First-principles data

compound; case; theory; remark; IR intensity per cell with the field normal to the surface [km/mol]
amorphous SiO2 with 4.1 OH per nm²; "band of the Si-O stretch of OH bonded to Si (mixed with the bend of OH bonded to Si; Si-O stretch of O bonded to Hf and Si; the higher in wavenumber of 2 such; 2 modes per cell) at the reacting site before the step O-H* + (O)2Hf(C5H5)(NMe2)* → (O)3Hf(C5H5)* + HNMe2 (earlier: HfCp(NMe2)3 binds at O-H and loses NMe2 as HNMe2, then the grafted group loses NMe2 as HNMe2 to another O-H), 1.5 nm² cell"; PBEsol; "not checked against measurements; one small patch, and a learned potential made the glass"; 13